DFT results

GGA-PBEsol gives Cd3HgS2Se2 in R3m (+2% biaxial strain in the (10-10) plane) a mean atomic volume of 27.0 Å³ per atom. r²SCAN gives ordered Ga₀.₂In₀.₈As₀.₆P₀.₄ in R3m (under 2 GPa pressure) a lowest zone-center optical phonon frequency (negative if imaginary) of 33.85 cm-1. HSE predicts that Ta3Fe3Ni3AlGa2 in Imm2 (remark: doubtful: it includes the strain energy of another functional's geometry) has a mixing energy relative to TaFeNiAl and TaFeNiGa in the F4̄3m structure of -0.353 meV atom⁻¹. r2SCAN+D3(BJ) gives Y₄Se₃SCl₄ in Fmm2 (shear strain of +2.25% between the [100] and [001] directions) a lowest zone-center optical phonon frequency (negative if imaginary) of 62.86 cm-1.